DFT results

| formula | space group | theory | Voigt–Reuss–Hill shear modulus [GPa] | Young's modulus (Voigt–Reuss–Hill average) [GPa] | Poisson's ratio (Hill) | polycrystalline longitudinal sound velocity [km s⁻¹] | aggregate shear-wave velocity VS [km s⁻¹] | Debye temperature from elastic wave velocities [K] |
|---|---|---|---|---|---|---|---|---|
| monoclinic InCuHfSe3 | P2_1/m, monoclinic | PET-OMat-S (machine-learned potential) | 18.60 | 47.21 | 0.269 | 2.979 | 1.674 | 190.3 |